Computed values

We ran PET-MAD-S 1.6+D3(BJ) (machine-learned potential) on HfGeSi$_4$N$_8$ (Pm) and found that its mean atomic volume is 12 Å3/atom.